Computed values

InGaPSb (space group No. 25) (ε_biax = -1.6% in the (001) plane) was studied in GGA-PBE, where its lattice constant a equals 4.186 Å, its b lattice parameter equals 4.244 Å, its unit-cell edge length c equals 6.215 Å, its calculated density equals 5.073 g/cc, its average distance from each atom to its closest neighbor equals 2.541 Å and its shortest In–neighbor distance in the first coordination shell equals 2.593 Å.